DFT results

We ran PBEsol on HSE06 geometries on the (Al<sub>Si</sub>–Ni<sub>i</sub>) defect complex in diamond cubic Si (space group Fd-3m, No. 227) (charge 0, spin 1/2, about Cs symmetry, nucleus: Ni with 5 Si at 2.31 to 2.38 Å and 1 Al at 2.36 Å, part of the defect and with the most spin) (remark: transition-metal guests' couplings missed their lab check; much of the isotropic part may be the PAW potential's error; the orbital term is left out, and may be large) and found that its isotropic ⁶¹Ni hyperfine interaction is 22.1 MHz. We ran r²SCAN on HSE06 geometries on a Ni<sub>Hf</sub> center in m-HfO<sub>2</sub> (charge -1, spin 1/2, about C1 symmetry, nucleus: Ni with 6 O at 1.86 to 2.22 Å, part of the defect and with the most spin) (remark: transition-metal guests' couplings missed their lab check; the ground state is unsure; much of the isotropic part may be the PAW potential's error; the orbital term is left out, and may be large) and found that its isotropic ⁶¹Ni hyperfine interaction is 42.7 MHz. We ran hybrid DFT (HSE06) on a Ni<sub>i</sub> center in 4H-CSi (space group P6<sub>3</sub>mc, No. 186) (4H polytype, charge +2, spin 1, about C3v symmetry, nucleus: Ni with 6 C at 2.08 to 2.26 Å and 6 Si at 2.15 to 2.56 Å, part of the defect and with the most spin) (remark: transition-metal guests' couplings missed their lab check; much of the isotropic part may be the PAW potential's error; the orbital term is left out, and may be large) and found that its isotropic ⁶¹Ni hyperfine interaction is 58.8 MHz. When interstitial Ni in wurtzite GaN (space group P63mc) (charge +1, spin 1/2, about Cs symmetry, nucleus: Ni with 3 N at 1.92 to 1.98 Å and 6 Ga at 2.31 to 2.46 Å, part of the defect and with the most spin) is calculated with DD-PBE0 on HSE06 geometries (remark: transition-metal guests' couplings missed their lab check; much of the isotropic part may be the PAW potential's error; the orbital term is left out, and may be large), the isotropic ⁶¹Ni hyperfine interaction is 62.4 MHz. We ran PBEsol on HSE06 geometries on Ni on In's site in bixbyite In2O3 (space group Ia-3) (charge -1, spin 1, on the In site with 6 O at a mean 2.18 Å, about S6 symmetry, nucleus: Ni with 6 O at 2.15 Å, part of the defect and with the most spin) (remark: transition-metal guests' couplings missed their lab check; much of the isotropic part may be the PAW potential's error; the orbital term is left out, and may be large) and found that its isotropic ⁶¹Ni hyperfine interaction is 68.8 MHz.